{"formula": "electron-impact cracking of Mo(C6H6)(CO) gas to Mo(C6H6)⁺ + CO + 2e⁻", "xc": "B2GP-PLYP-D3(BJ)//ωB97X-D3(BJ)", "remark": "not checked against measurements", "thermodynamic energy threshold E_thr at 0 K [eV]": 8.10}